Calculated properties

[rev-vdW-DF2//r²SCAN+rVV10] a-Al2O3 with an OH site density of 7.2 sites/nm², reaction O-H* + Mo(NtBu)2(NMe2)2 → O-Mo(NtBu)2(NMe2)* + HNMe2 (Mo(NtBu)2(NMe2)2 = bis(tert-butylimido)bis(dimethylamido)molybdenum) at a full inhibitor layer of ethanol (bound by EtOH + OH* → C2H5O* + H2O; 5.4 per nm²), cell footprint 1.11 nm² (remark: not checked against measurements; a surface atom is drawn up, over an unknown barrier; one patch of a glass that a learned potential made; the slab has a lower form): reaction energy to the adsorbed products, relative to the separated reactants = 1.29 eV
[HSE06 on r²SCAN geometries] a-In-Zn-O (cation ratio In:Zn = 1:1), O atom (bonded to 3 In and 1 Zn; 2.92 Å from the defect) at an O vacancy holding one H (charge +1; as H on metal; the missing O was bonded to 3 In and 1 Zn; nearest metals Zn at 2.0 Å, In at 2.2 Å, In at 2.2 Å, In at 2.7 Å and Zn at 3.3 Å) (remark: such values missed their lab check; a learned potential made the glass): C_Q(¹⁷O) = -2.69 MHz